DFT results

formula	space group	system	method	remark	energy relative to the Cm ordering with 71% unlike pairs [meV per atom]
InGaAlP3	Cm	Cm order with 57% unlike pairs	PBE+D3(BJ)	doubtful: it includes the strain energy of another functional's geometry	11.70